## HfO2 (P21/c), baddeleyite structure, axes a < b < c, β = 100°, in tension along [001], other stresses relaxed
DFT-PBEsol results
σ_true at 1% tensile strain: 2.03 GPa
σ_true at 2.5% tensile strain: 5.61 GPa
σ_true at 5% tensile strain: 12.2 GPa
σ_true at 6.2% tensile strain: 15.1 GPa
σ_true at 7.5% tensile strain: 17.7 GPa
σ_true at 8.1% tensile strain: 18.6 GPa

## W (Im-3m), in uniaxial strain normal to (111), lateral lattice held
DFT-r2SCAN results
σ_true at 36% tensile strain: 53.4 GPa
σ_true at 39% tensile strain: 52.4 GPa

## titanium disilicide (TiSi2) (Fddd, no. 70), C54 cell with b < a < c, [001] tension with full relaxation of lateral and shear stresses
DFT-r2SCAN results
remark: past the first instability in r2SCAN
σ_true at 25% tensile strain: 30.6 GPa

## moly disilicide (MoSi2) (I4/mmm, no. 139), C11b, uniaxial strain ⊥ (001), transverse lattice vectors fixed
DFT-PBEsol results
remark: past the first instability in r2SCAN
σ_true at 12% tensile strain: 34.4 GPa
σ_true at 15% tensile strain: 36.7 GPa
σ_true at 18% tensile strain: 37.3 GPa
σ_true at 21% tensile strain: 36.5 GPa

## InP (F-43m), under a constant hydrostatic pressure of 8 GPa, in tension along [111], other stresses relaxed, stress and strain counted from the hydrostatic state
DFT-r2SCAN results
σ_true at 15% tensile strain: 18.2 GPa
σ_true at 17.5% tensile strain: 20.3 GPa
σ_true at 20% tensile strain: 21.8 GPa
σ_true at 22.5% tensile strain: 22.5 GPa
σ_true at 23.8% tensile strain: 22.6 GPa
σ_true at 25% tensile strain: 22.5 GPa

## ruthenium monoaluminide (RuAl) (Pm-3m, no. 221), uniaxial tension along [111] superimposed on a constant hydrostatic pressure of 4 GPa, other stress components relaxed, stress and strain relative to the hydrostatic state
DFT-r2SCAN results
remark: run without spin, though a magnetic state lies lower at the highest stress; past the first instability in r2SCAN
σ_true at 30% tensile strain: 26.0 GPa

## aluminium nitride (AlN) (P63mc, no. 186), periodically ordered alloy containing 1 Y_Al per 4 Al lattice sites, B4 parent lattice, cell formula Al3YN4, cell symmetry P3m1, total charge 0, complete (0001) planes of Y, [0001] tensile test under uniaxial stress conditions
DFT-r2SCAN results
σ_true at 15% tensile strain: 31.7 GPa
σ_true at 16.2% tensile strain: 30.9 GPa
σ_true at 17.5% tensile strain: 27.0 GPa

## elemental silicon (Si) (Fd-3m, no. 227), uniaxial tension along [111] superimposed on a constant hydrostatic pressure of 4 GPa, other stress components relaxed, stress and strain relative to the hydrostatic state
DFT-r2SCAN results
σ_true at 15% tensile strain: 24.1 GPa
σ_true at 17.5% tensile strain: 25.4 GPa
σ_true at 20% tensile strain: 25.8 GPa
σ_true at 22.5% tensile strain: 25.5 GPa
σ_true at 25% tensile strain: 24.9 GPa

## nickel monoaluminide (NiAl) (Pm-3m, no. 221), uniaxial tension along [100] superimposed on a constant hydrostatic pressure of 4 GPa, other stress components relaxed, stress and strain relative to the hydrostatic state
DFT-PBEsol results
σ_true at 15% tensile strain: 9.63 GPa
σ_true at 17.5% tensile strain: 11.0 GPa
σ_true at 20% tensile strain: 12.1 GPa
σ_true at 22.5% tensile strain: 13.4 GPa
σ_true at 25% tensile strain: 15.5 GPa
σ_true at 27.5% tensile strain: 17.8 GPa

## gallium monoarsenide (GaAs) (F-43m, no. 216), periodically ordered alloy containing 1 Be_Ga per 8 Ga lattice sites, neutral Ga7BeAs8 supercell, space group F-43m, uniaxial tension along [111], all other stress components relaxed
DFT-r2SCAN results
σ_true at 13.1% tensile strain: 12.5 GPa
σ_true at 13.7% tensile strain: 12.6 GPa
σ_true at 15% tensile strain: 12.4 GPa
σ_true at 17.5% tensile strain: 11.9 GPa

## elemental tantalum (Ta) (Im-3m, no. 229), tensile axis ∥ [211], all other σ_ij = 0
DFT-PBEsol results
σ_true at 15% tensile strain: 15.6 GPa
σ_true at 17.5% tensile strain: 16.3 GPa
σ_true at 18.8% tensile strain: 16.3 GPa

## PtAl2 (Fm-3m), fluorite-type structure, in tension along [111], other stresses relaxed
RPBE results
remark: past the first instability in r2SCAN
σ_true at 17.5% tensile strain: 12.7 GPa
σ_true at 20% tensile strain: 13.3 GPa
σ_true at 22.5% tensile strain: 13.9 GPa
σ_true at 25% tensile strain: 14.6 GPa
σ_true at 27.5% tensile strain: 15.1 GPa
σ_true at 30% tensile strain: 15.2 GPa